Ba3Pb2(BO3)3Br (C222_1, orthorhombic) by r2SCAN meta-GGA => formation energy from the elements -2.6 eV/atom
Tl2InTiBr6 (P-1, triclinic) by r2SCAN+U+rVV10 => net spin moment 0.1 μB/atom